DFT results

| crystal | symmetry | system | theory | remark | result |
|---|---|---|---|---|---|
| Al₃Ta(110) slab with one Sb atom substituted at the Ta site 4.0 Å below its Al-terminated surface | - | antimony relaxes away from the ideal site | BEEF-vdW on rescaled rev-vdW-DF2 geometries | the same calculation in rev-vdW-DF2 missed its lab check on pure metals | substitution energy of Sb for Ta (Sb referenced to gas-phase SbH₃ minus 3/2 H₂, Ta to solid Ta) 1.76 eV |
| P-4m2 phase of Si₃Ge with boron substituted for 0.694% of its silicon atoms (2.5×10²⁰ dopants per cm³) | - | ordered alloy, periodic array of neutral dopants, site beside 4 Si, at the undoped r2SCAN lattice, site symmetry -42m, no spin-orbit coupling | DFT-r2SCAN | the same calculation in HSE06 missed its lab check; another form is close in energy, and other methods may prefer it | computed Δ(E_C − E_V) on doping for the host-like band edges -0.022 eV |
| zinc-blende indium(III) arsenide | F4̄3m | Sb-on-As substitution (Sb_As), charge-neutral | HSE06 (partly with r2SCAN force constants) + T-matrix and Boltzmann transport | the same calculation in r2SCAN missed its lab check | κ_ph (T = 300 K, n_def = 1 × 10¹⁷ cm⁻³) 27.3 W m⁻¹ K⁻¹; κ_lat(300 K) at a defect concentration of 1×10¹⁸ cm⁻³ 27.2 W m⁻¹ K⁻¹; κ_lat(300 K) at a defect concentration of 1×10¹⁹ cm⁻³ 26.5 W m⁻¹ K⁻¹; κ_ph (T = 300 K, N_def = 1 × 10²⁰ cm⁻³) 22.4 W m⁻¹ K⁻¹; lattice thermal conductivity at 300 K for a defect concentration of 1 × 10²¹ cm⁻³ 13.7 W m⁻¹ K⁻¹ |
| Σ5 (210) twin boundary in B20 CoSi | - | - | DFT-PBEsol | not checked against measurements | grain boundary energy per unit area 1.042 J/m^2 |
| Si-terminated C54 TiSi2(011) with a flat, clean surface | - | cut with its top layer 1.04 Å above the next (Si) layer, primitive surface cell, with a the shortest axis and c the longest | PBEsol + Boltzmann transport | the same calculation in r2SCAN missed its lab check on pure metals | diffuse scattering fraction 1 - p (0 for specular scattering) 0.339; dρ/d(1/t) per surface in the thick-film limit, averaged over transport directions 8.21 μΩ cm nm; dρ/d(1/t) per surface in the thick-film limit, J ∥ [100] 4.25 μΩ cm nm; dρ/d(1/t) per surface in the thick-film limit, J ∥ [011̄] 12.16 μΩ cm nm; non-specularity 1 − p of electron scattering, unrelaxed geometry (0 if specular) 0.292; fully diffuse value of one surface's contribution to (ρ − ρ_0)d in a thick film 24.25 μΩ cm nm |
| gas-phase reaction Ge(OEt)4 + HF → GeF(OEt)3 + EtOH | - | - | transition-state theory on CCSD(T)//PBE0-D3(BJ) | not checked against measurements; the barrier from the reactants' complex may be much higher | base-10 logarithm of the per-molecule reaction rate in s⁻¹ at 200 °C and p(co-reactant) = 100 Pa -1.0; base-10 logarithm of the per-molecule reaction rate in s⁻¹ at 300 °C and p(co-reactant) = 100 Pa -0.4; base-10 logarithm of the per-molecule reaction rate in s⁻¹ at 400 °C and p(co-reactant) = 100 Pa 0.1 |
| CN* on C-precovered Rh(111), 4.0 C nm⁻² | - | surface cell area 1.01 nm² | r2SCAN+rVV10//rev-vdW-DF2 | the same calculation in rev-vdW-DF2 missed its lab check on clean surfaces; the layer rearranges into a higher form than its reference, and a lower one may exist; the slab's lower magnetic state isn't used | ΔE_f (vs. CH₄(g), NH₃(g), H₂(g)) 2.78 eV; change in adsorbate binding energy from the clean surface (positive = weakened, negative = strengthened) 0.46 eV |
| reaction GeH₃(SiH₃)(g) → GeH₃(g) + SiH₃(g) | - | - | r2SCAN-D4//ωB97X-D3(BJ) | not checked against measurements | BDE at 0 K 2.93 eV |
| phosphosilicate glass (PSG) with P:Si = 1:8 (Si₃₂P₄O₇₄ model) | - | reaction Si-O + NH3 → Si-NH2 + H-O of one molecule with one Si-O bond, min. found across such bonds | rev-vdW-DF2 on r2SCAN+rVV10 geometries | the same calculation in r2SCAN+rVV10 missed its lab check on reaction energies; the glass is a bond-switching model | reaction energy relative to the gas-phase molecule and the pristine glass (negative = exothermic) -0.30 eV |
| bare Mo(110) surface | - | reaction MoO2Cl2 → MoO2Cl* + Cl*, 1.12 nm² periodic slab, gas held at 10 Pa | transition-state theory on r2SCAN+rVV10 | this method missed its lab check on sticking probabilities; an upper limit; no saddle was found | log10 of the reactive uptake coefficient at 250 °C 0.0 |
| cubic diamond (carbon) | - | Ga at a substitutional site (Ga_C), total magnetic moment 2 μB for q = +1 and 1 μB for q = 0 | DD-r2SCAN + one-dimensional multiphonon theory with HSE06 coupling | from an extrapolated curve; such values missed their lab check badly, and real capture can be far faster | hole trapping cross-section at 300 K, direct multiphonon mechanism, trap charge 0 before capture 2.9e-14 cm² |
| amorphous In₂O₃ | - | In atom (bonded to 4 O; 3.99 Å from the defect) at an O vacancy holding one H (charge +1; as H on metal; the missing O was bonded to 4 In; nearest metals In at 1.9 Å, In at 2.2 Å, In at 2.3 Å, In at 2.5 Å and In at 3.7 Å) | DFT-r2SCAN | not checked against measurements; a learned potential made the glass; without the cell's charged background, about 0.2 eV higher per unit of positive charge; with the core hole its sign may differ | initial-state ΔBE(In 1s) vs. the In mean in the defect-free film -0.24 eV; initial-state In 1s core-level binding energy shift relative to the same atom in the defect-free structure 0.01 eV |
| a-Al₂O₃ slab with 7.2 surface OH per nm² | - | MoO2Cl2 adsorbed on a full inhibitor layer of CF3COOH (bound by CF3COOH + OH* → C2O2F3* + H2O; 3.6 per nm²), 1.11 nm² supercell | optB88-vdW//r2SCAN+rVV10 | not checked against measurements; one patch of a glass that a learned potential made; the slab has a lower form | adsorption energy for molecular (undissociated) adsorption, negative if favorable -0.81 eV |
| OH-terminated α-cristobalite SiO₂(101) bearing 4.9 single Si–OH groups per square nanometer | - | O atom (in C6H18N3O3Sn; bonded to 2 O) of the adsorbed product of the step O-Sn(NMe2)3* + O3 → O-Sn(NMe2)2(NMeCH2-OOOH)* (earlier: Sn(NMe2)4 binds at O-H and loses NMe2 as HNMe2), adsorbed at a surface density of 0.61 × 10¹⁴ per cm² | r2SCAN ΔSCF on r2SCAN+rVV10 geometries | its lab check passed, but had no case like this; the product may have lower forms; less sure, as electrons probably drifted into a level that the hole pulls down | O 1s binding energy (referenced to the vacuum level of the adsorbate-free surface, calibrated to one measured line) 540.89 eV; O 1s binding energy shift relative to the substrate peak 2.92 eV; relaxation contribution to the O 1s chemical shift with respect to the substrate peak -0.50 eV |
| trisilylamine adsorbed on bare Si(100), with buckled dimers (p(2×2)) | - | coverage 0.85 per nm², intact | HSE06-D3//r2SCAN+rVV10 | the same calculation in r2SCAN+rVV10 missed its lab check; at best metastable, as a reacted form is lower in r2SCAN+rVV10 | E_slab+ads − E_slab − E_ads,free -1.47 eV |
| amorphous In-Zn oxide (In:Zn = 1:1) | - | O atom (bonded to 2 In and 2 Zn; 2.62 Å from the defect) at an O vacancy (charge +2; the missing O was bonded to 2 In and 2 Zn; nearest metals Zn at 2.3 Å, In at 2.5 Å, In at 2.7 Å, Zn at 3.1 Å and Zn at 3.2 Å) | DFT-r2SCAN | such values missed their lab check; a learned potential made the glass | ¹⁷O NMR quadrupolar coupling parameter C_Q 3.16 MHz; quadrupolar asymmetry parameter η_Q 0.68 |
| cerium-doped Hf₀.₅Zr₀.₅O₂, monoclinic P21/c polymorph, 6.25% cation-site doping | - | coherent with the (111) plane of the polar phase at +3% biaxial strain, in its own most stable orientation, one SQS supercell (Hf₁₅Zr₁₅Ce₂O₆₄) | DFT (LDA) | not checked against measurements | mean static relative permittivity at constant strain 20.9; strain-clamped static relative permittivity normal to the film, long axis at about 55° and twofold axis at about 55° to the normal, which lies in the obtuse angle 21.0; mean high-frequency relative permittivity 5.44; smallest eigenvalue of the static ε_r tensor at zero strain change 17.4; intermediate principal static κ at fixed strain 21.8; largest eigenvalue of the static dielectric tensor at fixed strain 23.4 |
| gaseous NiCpF | - | name: (cyclopentadienyl)fluoronickel | ωB97M-V//ωB97X-D3(BJ) | - | Ni 3d component of the MO hosting the attached electron after geometry relaxation of the anion 74 %; C 2p component of the MO hosting the attached electron after geometry relaxation of the anion 12 %; Ni 4s component of the MO hosting the attached electron after geometry relaxation of the anion 11 %; r_rms of the extra electron's orbital in the relaxed anion 1.3 Å |
| C40 TaSi2 | P6222 | - | r2SCAN + Boltzmann transport with electron-phonon scattering | this method missed its lab check | electron-phonon resistivity at 295 K along [100] 37.5 μΩ-cm; c-axis phonon-limited resistivity at 295 K 20.5 μΩ-cm; phonon-limited resistivity 3/Tr(σ) at 295 K 29.4 μΩ-cm; electron mean free path at 295 K, ρλ/ρ_ph 6.76 nm |
| silicon carbide | P6₃mc | Al_Si at the Si core of the basal-plane 30° Shockley partial dislocation, 4H polytype, Burgers vector 1/3⟨1-100⟩, line along ⟨11-20⟩, glide plane (0001), core structure: glide set, with its core atoms paired along the line, one defect per 12.3 Å of line | HSE06 on r2SCAN geometries | the same calculation in r2SCAN missed its lab check in Si | E_b to the dislocation (q = -1, E_b > 0 attractive) 0.36 eV |
| gas-phase reaction SiCl2(NH2Me) → SiCl2 + MeNH2 | - | - | r2SCAN-D4//PBE0-D3(BJ) | not checked against measurements | bond dissociation enthalpy at 298 K 113.3 kJ mol⁻¹ |
| amorphous InGaZnO₄ | - | Ga atom (bonded to 5 O; 3.12 Å from the defect) at interstitial H (charge -1; as H on metal; nearest metals Zn at 1.6 Å, Zn at 1.7 Å, Zn at 3.0 Å, Ga at 3.1 Å and Zn at 3.2 Å) | DFT-r2SCAN | not checked against measurements; a learned potential made the glass; usually not the lowest form at this charge; without the cell's charged background, about 0.2 eV higher per unit of positive charge; with the core hole its sign may differ | initial-state ΔBE(Ga 1s) vs. the Ga mean in the defect-free film -0.41 eV; initial-state Ga 1s core-level binding energy shift relative to the same atom in the defect-free structure 0.02 eV |
| vanadium aluminum carbide | P6₃/mmc | neutral Al vacancy (Vac_Al), μ_Al taken from the elemental phase | DFT-r2SCAN | not checked against measurements | formation energy E_f 3.03 eV |
| two-atom system of uncharged Cu and Re in free space | - | lowest-energy electronic solution found, interaction potential in units of the bare nucleus–nucleus Coulomb energy | scalar-relativistic r2SCAN | not checked against measurements; lacks spin-orbit coupling, which matters here | screening function χ at an internuclear separation of 1.6 Å 0.000397; screening function χ at an internuclear separation of 1.8 Å 9.95e-05; screening function χ at an internuclear separation of 2 Å -5.17e-05; screening function χ at an internuclear separation of 2.2 Å -0.000120 |
| clean RuAl(110) slab | - | I atom (bonded to Si, and to Ru of the surface; one of 2 alike) of intact adsorbed SiH2I2, adsorbed at a surface density of 1.00 × 10¹⁴ per cm² | PBEsol ΔSCF on r2SCAN+rVV10 geometries | not checked against measurements; at best metastable, as a reacted form is lower | I 3d5/2 core-level shift (CLS) from I bound to Si in gas-phase SiH₂I₂ after conversion to the vacuum scale by adding the adsorbate-free surface's work function -1.20 eV |
| bare Ru(0001) surface | - | MoCl5 adsorbed on a full inhibitor layer of acetic acid (bound by AcOH → C2H3O2* + ½ H2; 7.6 per nm²), less one molecule per cell,, 1.57 nm² supercell | transition-state theory on optB88-vdW//r2SCAN+rVV10 | not checked against measurements; the adsorbed precursor is ionized, so this holds only at about one per cell; with estimated vibrations | activation energy for molecular desorption from the Arrhenius equation at 400 °C 1.58 eV; log10 k_des (k_des in s⁻¹) for desorption of the intact molecule at 250 °C 1.6; log10 k_des (k_des in s⁻¹) for desorption of the intact molecule at 400 °C 5.0; log10 k_des (k_des in s⁻¹) for desorption of the intact molecule at 550 °C 7.1 |
| wurtzite zinc(II) oxide | - | Au in an interstitial position (Auᵢ) | DD-RSH-CAM | a lower state may be missing; spin-orbit coupling matters here, and is left out; less sure for a partly filled d or f shell; a charge may not be stable; the host's gap may be too wide; this method missed its lab check | E(3+/2+) - E_VBM 0.53 eV; E_CBM - E(3+/2+) 3.41 eV; E(2+/+) - E_VBM 0.59 eV; E_CBM - E(2+/+) 3.35 eV |
| fluorinated β-Ga2O3(010), with 2.9 terminal F and 8.7 bridging F per nm² | - | surface Ga atom (bonded to 3 O and F; 3.0 Å below the surface's top heavy atom; one of 4 alike) | HSE06 ΔSCF on r2SCAN+rVV10 geometries | its lab check passed, but had no case like this; the surface is metastable, as it has a lower form; its calibration, in a metal, may not carry over | gallium 2p3/2 ionisation energy referred to the vacuum level and calibrated against one measured line 1125.11 eV |
| monoclinic ZrO2 | P21/c | Si on Zr's site, charge -1, spin 1/2, about C1 symmetry, nucleus: Zr with 7 O at 2.04 to 2.28 Å, 3.46 Å from the atom with the most spin | r2SCAN on HSE06 geometries | - | quadrupolar coupling constant of ⁹¹Zr -18.3 MHz; atomic spin population (Voronoi partitioning) 0.013 electrons |
| the gas-phase reaction BH2(NHtBu) → BH2 + NHtBu | - | - | ωB97M-V//PBE0-D3(BJ) | not checked against measurements | bond dissociation enthalpy at 298 K 578.4 kJ mol⁻¹; Gibbs free energy change of the reaction at 298 K and 1 bar 525 kJ mol⁻¹; Gibbs free energy change of the reaction at 500 K and 1 bar 488 kJ mol⁻¹; Gibbs free energy change of the reaction at 700 K and 1 bar 450 kJ mol⁻¹ |
| scandium substituted on the hafnium site at the 180° domain wall on (100) in ferroelectric Pca2_1 Hf₀.₅Zr₀.₅O₂ | - | with the tetragonal pattern reversed and the polar layers in register, cations ordered in planes that alternate along c, charge -1, defect at (0, 0, 0) of the non-polar parent's cell, one defect per 51 Å² of wall, wall moving with oxygen crossing the cation plane | r2SCAN on r2SCAN+rVV10 geometries | not checked against measurements; uncorrected for its images' field, which can attract the wall | activation energy for the domain wall to step through the defect (easier direction) 0.021 eV; activation energy of the single wall step that crosses the defect, taken in the harder direction 0.163 eV; overall energy barrier for the domain wall to pass the defect, easier direction 0.170 eV; overall energy barrier for the domain wall to pass the defect, harder direction 0.208 eV |
| a 5-layer stack of WSe2 in AbA BcB CaC AbA BaB stacking | - | sites lettered from the bottom, anions in capitals | HSE06-D3(BJ) on r2SCAN+rVV10 geometries | not checked against measurements | potential step (top vacuum minus bottom vacuum) -137.3 mV; vertical electric polarisation P_2D (upwards taken as positive) -1.216 pC/m |